Simulation summary

Fe1 O6 Sb1 V1 [P4₂nm] was studied in r2SCAN+rVV10, calibrated, where its isomer shift of ¹²¹Sb equals 7.80 mm/s.
Sb2 Tl1 Zn2 [I4cm] (element: Sb) was studied in r2SCAN, calibrated, where its isomer shift of ¹²¹Sb equals -0.19 mm/s.